Simulation summary

With PBEsol, we obtain for zinc-blende ZnSe (space group F-43m) (-2.4% biaxial strain in the (001) plane) a polycrystalline longitudinal sound velocity of 4.472 km s⁻¹, an aggregate shear-wave velocity V$_S$ of 2.271 km s⁻¹ and a θ$_D$^el of 271.0 K. In experiments on unstrained ZnSe (F-43m), the longitudinal speed of sound is 4.58 km/s, the transverse speed of sound is 2.46 km/s and the Debye temperature is 271.7 K (calorimetric, extrapolated to 0 K).
Calculations on Sc$_2$TiB$_6$ (space group No. 166) with PBEsol yield a polycrystalline longitudinal sound velocity of 11.39 km s⁻¹, an aggregate shear-wave velocity V$_S$ of 7.494 km s⁻¹ and a θ$_D$^el of 1160 K.
With PBEsol, we obtain for ordered Li$_2$Se$_{0.75}$S$_{0.25}$ (space group No. 221) a polycrystalline longitudinal sound velocity of 5.308 km s⁻¹, an aggregate shear-wave velocity V$_S$ of 3.272 km s⁻¹ and a θ$_D$^el of 418.9 K.
With PET-OMAD-S (machine-learned potential), we obtain for TiMo (space group No. 221) a polycrystalline longitudinal sound velocity of 4.855 km s⁻¹, an aggregate shear-wave velocity V$_S$ of 1.497 km s⁻¹ and a θ$_D$^el of 204.6 K.
With PBEsol, we obtain for ZrPtGe (space group F-43m) (-2% biaxial strain in the (111) plane) a polycrystalline longitudinal sound velocity of 5.012 km s⁻¹, an aggregate shear-wave velocity V$_S$ of 2.515 km s⁻¹ and a θ$_D$^el of 316.2 K.
Calculations on SrAlGeH (space group P3m1) (+1% biaxial strain in the (0001) plane) with PBEsol yield a polycrystalline longitudinal sound velocity of 5.007 km s⁻¹, an aggregate shear-wave velocity V$_S$ of 3.157 km s⁻¹ and a θ$_D$^el of 388.0 K.
Calculations on ordered LiIn$_{0.5}$Ga$_{0.5}$Te$_2$ (space group No. 82) with LDA yield a polycrystalline longitudinal sound velocity of 3.079 km s⁻¹, an aggregate shear-wave velocity V$_S$ of 1.565 km s⁻¹ and a θ$_D$^el of 168.7 K.
With PBEsol, we obtain for B1 InN a polycrystalline longitudinal sound velocity of 6.123 km s⁻¹, an aggregate shear-wave velocity V$_S$ of 3.510 km s⁻¹ and a θ$_D$^el of 499.3 K. In experiments on InN (P63mc), the Debye temperature is 660 K (298 K).
With PBEsol, we obtain for PtRhCu$_2$ (space group No. 119) a polycrystalline longitudinal sound velocity of 4.828 km s⁻¹, an aggregate shear-wave velocity V$_S$ of 2.266 km s⁻¹ and a θ$_D$^el of 323.2 K.
Calculations on zinc-blende CdTe (space group F-43m) with PET-OMAD-S (machine-learned potential) yield a polycrystalline longitudinal sound velocity of 3.183 km s⁻¹, an aggregate shear-wave velocity V$_S$ of 1.528 km s⁻¹ and a θ$_D$^el of 157.5 K. In experiments on it, the longitudinal speed of sound is 3.08 km/s, the transverse speed of sound is 1.7 km/s (zincblende, 300 K) and the Debye temperature is 160 K (calorimetric, limit T to 0 K).
Calculations on TiSiC$_2$ (space group No. 115) (biaxial ε$_∥$ = +2%, (110) plane) with PBEsol yield a polycrystalline longitudinal sound velocity of 8.395 km s⁻¹, an aggregate shear-wave velocity V$_S$ of 3.832 km s⁻¹ and a θ$_D$^el of 566.0 K.
With PBEsol, we obtain for AlAs (+3% [110] uniaxial strain) a polycrystalline longitudinal sound velocity of 5.740 km s⁻¹, an aggregate shear-wave velocity V$_S$ of 3.279 km s⁻¹ and a θ$_D$^el of 380.3 K. Experimentally, unstrained AlAs (F-43m) has a longitudinal speed of sound of 5.7 km/s (approximate, derived from GaAs/AlAs superlattice line frequencies with elastic model, along growth axis, Raman folded acoustic phonons). Experimentally, unstrained AlAs (cubic, F-43m) has a Debye temperature of 417 K (300 K).